{"formula": "bond scission in adsorbed SiH2SiH2 to give 2 SiH2* on the Co/Si-terminated surface of CoSi(100)", "xc": "optB88-vdW//rev-vdW-DF2", "remark": "the same calculation in rev-vdW-DF2 missed its lab check; the saddle has no imaginary mode on a rigid slab", "activation barrier from the adsorbed reactant [eV]": 0.58}
{"formula": "the reaction MoO(NH3)Cl2* → MoO(NH3)Cl* + Cl* on Mo/N-terminated β-Mo2N(001)", "xc": "RPBE//rev-vdW-DF2", "activation barrier from the adsorbed reactant [eV]": 0.00}
{"formula": "Mo(110) surface reaction C2(ad) → 2 C(ad)", "xc": "r²SCAN+rVV10//rev-vdW-DF2", "remark": "the same calculation in rev-vdW-DF2 missed its lab check", "activation barrier from the adsorbed reactant [eV]": 1.82}
{"formula": "the reaction CH3OH* → CH3* + OH* on Ir(111) precovered with 1.9 (EtCp) per nm²", "case": "1.61 nm² cell", "xc": "optB88-vdW//rev-vdW-DF2", "remark": "the same calculation in rev-vdW-DF2 missed its lab check on clean surfaces' barriers", "activation barrier from the adsorbed reactant [eV]": 1.92, "reverse activation barrier from the separately adsorbed products [eV]": 2.04, "energy of the transition state relative to the gas-phase reactant [eV]": 1.26}
{"formula": "CHCHCCH2O(a) → CCHCCH2O(a) + H(a) on the Ru(10-11) facet", "xc": "RPBE//rev-vdW-DF2", "activation barrier from the adsorbed reactant [eV]": 0.76}
{"formula": "surface step SiF(ads) → F(ads) + Si(ads) on NiSi2(111) with Si termination", "xc": "r²SCAN+rVV10//rev-vdW-DF2", "remark": "the same calculation in rev-vdW-DF2 missed its lab check", "activation barrier from the adsorbed reactant [eV]": 0.55}
{"formula": "reaction Rh(acac)3* → Rh(CH3C(O)CHC(CH2)O)(acac)2* + H* on Si-terminated MnP-type RhSi(011) (axes b < a < c)", "case": "acac: acetylacetonate", "xc": "r²SCAN+rVV10//rev-vdW-DF2", "remark": "the same calculation in rev-vdW-DF2 missed its lab check; the barrier may be too low, as DFT didn't follow the whole path", "activation barrier from the adsorbed reactant [eV]": 0.82, "energy of the transition state relative to the gas-phase reactant [eV]": -1.28}
{"formula": "surface reaction Ta(HCl)(NH2)Cl* → Ta(NH2)Cl* + HCl* on the N termination of ε-phase TaN(10-11)", "xc": "rev-vdW-DF2", "remark": "this method missed its lab check; a reactant or product has no intact minimum; further bonds break past the saddle", "activation barrier from the adsorbed reactant [eV]": 0.52}
{"formula": "dissociation of adsorbed Al(N(CH3)2) into Al* and N(CH3)2* on W(110)", "xc": "RPBE//rev-vdW-DF2", "activation barrier from the adsorbed reactant [eV]": 0.53}
{"formula": "Al(CH3O)I2(ads) → AlI2(ads) + CH3O(ads) on Al3Ta(110) with Al termination", "xc": "optB88-vdW//rev-vdW-DF2", "remark": "the same calculation in rev-vdW-DF2 missed its lab check; a stray imaginary mode, so a lower structure may lie near", "activation barrier from the adsorbed reactant [eV]": 0.93, "energy of the transition state relative to the gas-phase reactant [eV]": -2.15}
{"formula": "the reaction SiI3CH2CHCH2* → SiI2CH2CHCH2* + I* on Si-terminated PtSi(011) (axes b < a < c)", "xc": "rev-vdW-DF2", "remark": "this method missed its lab check; the barrier may be too low, as DFT didn't follow the whole path", "activation barrier from the adsorbed reactant [eV]": 0.34, "energy of the transition state relative to the gas-phase reactant [eV]": -1.69}
{"formula": "N(CH3)2 transfer from Al(N(CH3)2)3Cl* to the Al/Ir-terminated IrAl(110) surface to give Al(N(CH3)2)2Cl* and N(CH3)2*", "xc": "RPBE//rev-vdW-DF2", "remark": "DFT didn't follow the whole path", "activation barrier from the adsorbed reactant [eV]": 0.50}
{"formula": "CF3C(O)2CHC(O)CF2O(a) → CF3C(O)2CHC(O)CFO(a) + F(a) on the Cu(111) facet", "xc": "RPBE//rev-vdW-DF2", "remark": "the saddle is mainly another motion than the bond's breaking", "activation barrier from the adsorbed reactant [eV]": 0.18}
{"formula": "the reaction Al(EtCp)Cl* → Al(EtCp)* + Cl* on Al-terminated RuAl(100)", "xc": "rev-vdW-DF2", "remark": "this method missed its lab check; the top lies below the separated reactants or products", "activation barrier from the adsorbed reactant [eV]": 0.32}
{"formula": "the reaction CHOH* → COH* + H* on Si-terminated IrSi(011) (axes b < a < c)", "xc": "optB88-vdW//rev-vdW-DF2", "remark": "the same calculation in rev-vdW-DF2 missed its lab check", "activation barrier from the adsorbed reactant [eV]": 1.21}
{"formula": "SiCl2CH3(a) → SiClCH3(a) + Cl(a) on the Ni(111) facet", "xc": "RPBE//rev-vdW-DF2", "activation barrier from the adsorbed reactant [eV]": 0.11}
{"formula": "the reaction Ti(CH3CH(CH3)O)2(NH)* → Ti(CH3CH(CH3)OH)(CH3CH(CH3)O)N* on N/Ti-terminated TiN(100)", "xc": "rev-vdW-DF2", "remark": "this method missed its lab check", "activation barrier from the adsorbed reactant [eV]": 1.89}
{"formula": "reaction Rh(cyclo[CH2CHCHCHCHCH])(MeCp)* → Rh(MeCp)* + cyclo[CH2CHCHCHCHCH]* on Rh(211)", "xc": "r²SCAN+rVV10//rev-vdW-DF2", "remark": "the same calculation in rev-vdW-DF2 missed its lab check; a bond is so stretched that an adsorbate may be little more than its pieces; the slab's lower magnetic state isn't used", "activation barrier from the adsorbed reactant [eV]": 0.44}
{"formula": "Rh(C2H5)* → Rh* + C2H5* on the Al/Rh-terminated (110) surface of RhAl", "xc": "r²SCAN+rVV10//rev-vdW-DF2", "remark": "the same calculation in rev-vdW-DF2 missed its lab check", "activation barrier from the adsorbed reactant [eV]": 0.86}
{"formula": "reaction MoCl* → Mo* + Cl* on Si-terminated tetragonal MoSi2(112) precovered with 7.3 Si per nm²", "case": "1.24 nm² of surface per periodic cell", "xc": "RPBE//rev-vdW-DF2", "remark": "the surface itself rearranges; the layer rearranges into a higher form than its reference, and a lower one may exist; the saddle has no imaginary mode on a rigid slab; the search may have missed a lower arrangement of the layer", "activation barrier from the adsorbed reactant [eV]": 0.37}
{"formula": "reaction Ti(C2H5)Br3* → TiBr3* + C2H5* on Al-terminated γ-TiAl(110)", "xc": "rev-vdW-DF2", "remark": "this method missed its lab check", "activation barrier from the adsorbed reactant [eV]": 0.67}
{"formula": "*SiHI2 → *SiI2 + *H on TaSi2(10-12) (Si-terminated)", "xc": "r²SCAN+rVV10//rev-vdW-DF2", "remark": "the same calculation in rev-vdW-DF2 missed its lab check", "activation barrier from the adsorbed reactant [eV]": 0.22}
{"formula": "decomposition of adsorbed CH3CH(C)NC(CH3)NCH(CH)CH3 to adsorbed CH3CH(CH)NC(CH3)N and adsorbed CH3CHC on the Co(0001) surface", "xc": "optB88-vdW//rev-vdW-DF2", "remark": "the same calculation in rev-vdW-DF2 missed its lab check", "activation barrier from the adsorbed reactant [eV]": 0.62}
{"formula": "H abstraction from adsorbed cyclo[CH2CHCHCHCHCHCHCH] giving adsorbed cyclo[CCHCH2CHCHCHCHCH] and adsorbed H on Al-terminated θ-CuAl2(001)", "xc": "RPBE//rev-vdW-DF2", "remark": "the surface itself rearranges", "activation barrier from the adsorbed reactant [eV]": 1.72}
{"formula": "the reaction SiF3* → SiF2* + F* on Si-terminated C49-TiSi2(021) (axes a < c < b)", "xc": "rev-vdW-DF2", "remark": "this method missed its lab check", "activation barrier from the adsorbed reactant [eV]": 0.72}
{"formula": "the reaction cyclo[CH(SiCl3)CHCHCHCH]* → (Cp)* + SiCl3* on Si-terminated TiSi(210) (axes b < c < a)", "xc": "optB88-vdW//rev-vdW-DF2", "remark": "the same calculation in rev-vdW-DF2 missed its lab check", "activation barrier from the adsorbed reactant [eV]": 0.73, "energy of the transition state relative to the gas-phase reactant [eV]": -0.40}
{"formula": "*SiCl3 → *SiCl2 + *Cl on CoSi2(111) (Si-terminated)", "xc": "r²SCAN+rVV10//rev-vdW-DF2", "remark": "the same calculation in rev-vdW-DF2 missed its lab check", "activation barrier from the adsorbed reactant [eV]": 0.31}
{"formula": "CH2CHC* → CHCHC* + H* on Ni/Si-terminated NiSi(111)", "xc": "r²SCAN+rVV10//rev-vdW-DF2", "remark": "the same calculation in rev-vdW-DF2 missed its lab check", "activation barrier from the adsorbed reactant [eV]": 1.09}
{"formula": "*SiI4 → *SiI3 + *I on NbSi2(10-12) (Si-terminated)", "xc": "rev-vdW-DF2", "remark": "this method missed its lab check; it probably has a faster way to split", "activation barrier from the adsorbed reactant [eV]": 0.16, "energy of the transition state relative to the gas-phase reactant [eV]": -0.78}
{"formula": "*HN(CH3)2 → *N(CH3)2 + *H on Mo5Si3(110) (Si-terminated)", "xc": "RPBE//rev-vdW-DF2", "activation barrier from the adsorbed reactant [eV]": 0.74, "energy of the transition state relative to the gas-phase reactant [eV]": 0.53}
{"formula": "elementary step Al(iPr-MeAMD)Cl2* → AlCl2* + iPr-MeAMD* over NiAl(110) with mixed Al/Ni termination", "case": "iPr-amd: N,N'-diisopropylacetamidinate", "xc": "r²SCAN+rVV10//rev-vdW-DF2", "remark": "the same calculation in rev-vdW-DF2 missed its lab check", "activation barrier from the adsorbed reactant [eV]": 0.47, "energy of the transition state relative to the gas-phase reactant [eV]": -0.78}